Ga5Sb4Bi (R3m) was studied in DFT-PBE (remark: without LO-TO splitting), where its highest zone-center phonon frequency equals 210 cm⁻¹.

Within DFT-PBE, CoCuAl$_{2}$ (P4/mmm) (remark: without LO-TO splitting) is found to have a highest zone-center phonon frequency of 357 cm⁻¹.